First-principles data

Compound  System  Functional  Remark  Result
TiN (100), bare  reaction CCTBA → Co2(CO)5(C6H10)* + CO* (CCTBA = dicobalt hexacarbonyl tert-butylacetylene) at a full inhibitor layer of aniline (bound by aniline → C6H6N* + ½ H2; 4.5 per nm²), in-plane cell area 1.78 nm², pressure of the gas 10 Pa  transition-state theory on r2SCAN+rVV10  not checked against measurements; from a constrained structure, not a true saddle; the final products' energy is unknown; with estimated vibrations  log10(net TOF / s⁻¹) at 150 °C, without competing reactions -56.0; log10(net TOF / s⁻¹) at 250 °C, without competing reactions -45.7; log10(net TOF / s⁻¹) at 350 °C, without competing reactions -38.7
amorphous SiO2 with 4.1 OH/nm²  reaction O-H* + Co(iPr-amd)2 → O-Co(iPr-amd)* + HiPr-amd (Co(iPr-amd)2 = bis(N,N'-diisopropylacetamidinato)cobalt), in-plane cell area 1.45 nm², pressure of the gas 10 Pa  transition-state theory on ωB97M-V//r2SCAN+rVV10  r2SCAN+rVV10 missed its lab check on sticking probabilities; from a constrained structure, not a true saddle; one patch of a glass that a learned potential made; the slab has a lower form; with estimated vibrations  Arrhenius activation energy at 250 °C, relative to the adsorbed state 0.60 eV; log10 k_fwd (k_fwd in s⁻¹, adsorbed reactant) at 250 °C 3.5; base-10 logarithm of the reactive sticking coefficient, 250 °C -3.8
hydroxylated monoclinic HfO2(-111), with 2.3 terminal OH and 2.3 bridging OH per nm²  reaction MoO2Cl2 → MoO2Cl* + Cl* at a full inhibitor layer of (dimethylamino)trimethylsilane (bound by SiMe3(NMe2) + H* → SiC3H9* + C2H7N; 3.1 per nm²), 1.31 nm² cell, gas at 10 Pa  transition-state theory on HSE06-D3(BJ)//r2SCAN+rVV10  not checked against measurements; from a constrained structure, not a true saddle; in the adsorbed product the ligand only bridges to the surface; the top may be a constrained point on the way into the layer; the top of the way in, as none of the reaction's own was located; with estimated vibrations  log kb (base 10, backward reaction, s⁻¹) at 400 °C 5.5
bare ruthenium(10-10)  reaction Ru(EtCp)2 → C14H17Ru* + H* (by C-H scission; Ru(EtCp)2 = bis(ethylcyclopentadienyl)ruthenium), 0.92 nm² surface unit cell  optB88-vdW//r2SCAN+rVV10  r2SCAN+rVV10 missed its lab check on barriers; crowded by its periodic images; its electronic state is in doubt; r2SCAN+rVV10's magnetism here may be an artefact; the adsorbed molecule has a nearly broken bond  ΔE‡ (from the adsorbed state) 0.28 eV
bare Mo(110)  reaction MoCl5 → MoCl4* + Cl* at a full inhibitor layer of hexanethiol (bound by HexSH → C6H13S* + ½ H2; 5.9 per nm²), 1.54 nm² cell, gas at 10 Pa  transition-state theory on optB88-vdW//r2SCAN+rVV10  not checked against measurements; each molecule is taken to wait as the bound ion; from a constrained structure, not a true saddle; its electronic state is in doubt; the adsorbed precursor is ionized, so this holds only at about one per cell; the inhibitors move aside, over an unknown barrier; the product can fall back, so it assumes a further step that takes 1 s; the top may be a constrained point on the way into the layer; with estimated vibrations  log10(net TOF / s⁻¹) at 250 °C, without competing reactions -16.0; log10(net TOF / s⁻¹) at 400 °C, without competing reactions -12.7; log10(net TOF / s⁻¹) at 550 °C, without competing reactions -11.9
wurtzite CoO(0001) with 5.7 bridging OH per nm² (a model of cobalt's native oxide)  reaction C3H9Si* + H2O → C3H10OSi + H* at a full inhibitor layer of (dimethylamino)trimethylsilane (bound by SiMe3(NMe2) + H* → SiC3H9* + C2H7N; 2.8 per nm²), 1.40 nm² cell, gas at 10 Pa  transition-state theory on rev-vdW-DF2//r2SCAN+rVV10  r2SCAN+rVV10 missed its lab check on layers' densities and losses; a higher saddle may lie on the way; a lower path may exist; includes a rearrangement of the surface; the saddle covers only part of the step; this method nearly closes the oxide's gap; with estimated vibrations  log10 k_fwd (k_fwd in s⁻¹, adsorbed reactant) at 250 °C 0.9
hydroxylated monoclinic ZrO2(-111), with 4.5 bridging OH per nm²  reaction Ru(acac)2(CO)2 → Ru(acac)2(CO)* + CO (Ru(acac)2(CO)2 = bis(acetylacetonato)dicarbonylruthenium), 1.33 nm² cell  r2SCAN+rVV10  not checked against measurements  reaction energy to the adsorbed products, relative to the separated reactants -0.74 eV; overall reaction energy, separated reactants to separated products -0.14 eV; ΔE_rxn (separated reactants → separated products, surface annealed) -0.37 eV; E_des of the gaseous product 0.60 eV
hexagonal-phase La2O3(0001) hydroxylated to 10.0 OH groups/nm²  reaction Ru(dmbd)(CO)3 → Ru(dmbd)(CO)2* + CO (Ru(dmbd)(CO)3 = tricarbonyl(2,3-dimethylbutadiene)ruthenium), 1.20 nm² surface unit cell  HSE06-D3(BJ)//r2SCAN+rVV10  not checked against measurements; the slab has a lower form; the surface has many forms, and lower ones may exist  reaction energy to the adsorbed products, relative to the separated reactants -0.37 eV; overall reaction energy, separated reactants to separated products -0.08 eV; E_des of the gaseous product 0.30 eV